DFT results

* FeWCl5 (space group #12): r2SCAN+U+rVV10 magnetic moment per atom 1.00 Bohr magnetons per atom
* Sr2FeSbO6 (space group #11): r2SCAN+U computed band gap E_g 2.65 eV